Computed values

According to PBEsol on r2SCAN geometries, interstitially incorporated Mo in amorphous Ga₂O₃ (q = 0, average of the lowest-energy sites of the cells) (remark: not checked against measurements; a learned potential made the glass; charge or spin leaves the guest in some cells; this method may prefer other sites) has a solution energy (against bulk Mo) of 1.00 eV and a solution energy (against a free Mo atom) of -6.12 eV.